crystal & symmetry & case & theory & remark & result & expt. \\
\hline
Sn$_{2}$GeSiO$_{8}$ & Cmm2, #35 & bismuth dopant on a tin site (site 2 of 2), 1/4 substitution & GGA-PBE & - & lattice parameter along the a axis 6.507 Å; b-axis lattice constant 6.596 Å; lattice constant c 6.166 Å; average distance from the dopant site to its 6 nearest neighbors 2.191 Å; change in average atomic volume 3.409 % & - \\
Na$_{2}$InAgH$_{4}$O$_{4}$ & I$\bar{4}$2m, #121 & - & GGA-PBE & - & ΔE$_{f}$ -0.9 eV/atom & - \\
(110)-oriented zinc-blende cadmium(II) selenide surface & - & 6.5 Å thick layer & HSE06@PBE & - & CBM depth below vacuum 4.0 eV & CdSe (P63mc): electron affinity 4.95 eV (approximate value) \\
TiTaSi$_{4}$ & Amm2, #38 & neutral tantalum antisite on the titanium site, 30-atom simulation cell & LDA & - & electronic density of states near the Fermi level (within about 0.4 eV) 0.433 states/eV per atom & - \\
cubic BaSnO3 & Pm-3m & neutral Sn vacancy, 35-atom cell, from the pure elements & r²SCAN & doubtful: it includes the strain energy of another functional's geometry & defect formation enthalpy ΔH$_{f}$ 11.7 eV & - \\
(11$\bar{2}$0)-oriented hexagonal zinc monoselenide surface & - & 6.0 Å thick layer & GGA-PBEsol & - & E$_{vac}$ − E$_{VBM}$ 5.9 eV & ZnSe (F-43m): ionisation energy 6.82 eV (vacuum-cleaved surface) \\
NbW$_{2}$CN$_{2}$ & P3m1, #156 & neutral carbon antisite on the nitrogen site (next to 3 Nb and 3 W), 24-atom simulation cell & GGA-PBE & - & electronic density of states near the Fermi level (within about 0.4 eV) 0.229 states/eV per atom & - \\
(11$\bar{2}$0)-oriented ordered CdS$_{0.5}$Te$_{0.5}$ surface & P3m1, #156 & 8.6 Å thick layer & GGA-PBEsol & doubtful: it includes the strain energy of another functional's geometry & E$_{surf}$ 0.2 J m-2 & - \\